[r2SCAN+rVV10] Ba2Th3As3S2 (space group I4/mmm): crystallographic density D_x = 7.33 g/cc, energy relative to the most stable decomposition products = 67 meV per atom, atomization energy per atom = 5.76 eV per atom, electronic density of states at the Fermi level N(E_F) = 0.40 per eV per atom
[r2SCAN+rVV10] Cd2MgP2 (space group P-3m1), (10-10) surface: specific surface energy = 0.74 J m⁻²